Calculated properties

NiS (nickel(II) sulfide) (No. 131) by PBEsol => elastic stiffness constant C$_{44}$ 9.39 GPa, Poisson's ratio from the Hill-averaged bulk and shear moduli 0.414, polycrystalline longitudinal elastic wave velocity v$_l$ 5.519 km/s, transverse acoustic velocity v$_T$ in polycrystalline form 2.112 km/s, elastic-constant Debye temperature T$_D$ 287.4 K [expt.: NiS (phase not stated): Debye temperature = 287 K (calorimetric, from heat capacity near 40 K, apparently counted per formula unit rather than per atom)]
Ir1 Sc1 Si3 (No. 107) by PET-MAD-S 1.6 (machine-learned potential) => elastic stiffness constant C$_{44}$ 41.67 GPa, Poisson's ratio from the Hill-averaged bulk and shear moduli 0.376, polycrystalline longitudinal elastic wave velocity v$_l$ 5.234 km/s, transverse acoustic velocity v$_T$ in polycrystalline form 2.334 km/s, elastic-constant Debye temperature T$_D$ 310.7 K
C1 Mo1 V1 (No. 156) by PET-OMat-S (machine-learned potential) => elastic stiffness constant C$_{44}$ 84.03 GPa, Poisson's ratio from the Hill-averaged bulk and shear moduli 0.288, polycrystalline longitudinal elastic wave velocity v$_l$ 7.214 km/s, transverse acoustic velocity v$_T$ in polycrystalline form 3.934 km/s, elastic-constant Debye temperature T$_D$ 574.3 K
TiNbMoC2 (R3m) by PET-OMat-S (machine-learned potential) => elastic stiffness constant C$_{44}$ 87.62 GPa, Poisson's ratio from the Hill-averaged bulk and shear moduli 0.284, polycrystalline longitudinal elastic wave velocity v$_l$ 7.309 km/s, transverse acoustic velocity v$_T$ in polycrystalline form 4.017 km/s, elastic-constant Debye temperature T$_D$ 577.8 K
B2 NiGa (No. 221) by PBE => elastic stiffness constant C$_{44}$ 79.76 GPa, orientationally averaged unscreened plasma frequency 7.069 eV, orientation-averaged ρλ product 7.206 10⁻¹⁶ Ω m², Poisson's ratio from the Hill-averaged bulk and shear moduli 0.376
wurtzite magnesium sulfide by PET-OMAD-S (machine-learned potential) => elastic stiffness constant C$_{44}$ 16.11 GPa, Poisson's ratio from the Hill-averaged bulk and shear moduli 0.373, polycrystalline longitudinal elastic wave velocity v$_l$ 6.058 km/s, transverse acoustic velocity v$_T$ in polycrystalline form 2.724 km/s, elastic-constant Debye temperature T$_D$ 323.9 K
Al1 C1 Nb1 O1 (No. 156) by MACE-MPA-0 (machine-learned potential) => elastic stiffness constant C$_{44}$ 15.73 GPa, Poisson's ratio from the Hill-averaged bulk and shear moduli 0.414, polycrystalline longitudinal elastic wave velocity v$_l$ 6.349 km/s, transverse acoustic velocity v$_T$ in polycrystalline form 2.430 km/s, elastic-constant Debye temperature T$_D$ 352.6 K
In1 Na1 Se2 (No. 166) by PET-OMAD-S (machine-learned potential) => elastic stiffness constant C$_{44}$ 22.67 GPa, Poisson's ratio from the Hill-averaged bulk and shear moduli 0.262, polycrystalline longitudinal elastic wave velocity v$_l$ 3.720 km/s, transverse acoustic velocity v$_T$ in polycrystalline form 2.112 km/s, elastic-constant Debye temperature T$_D$ 243.0 K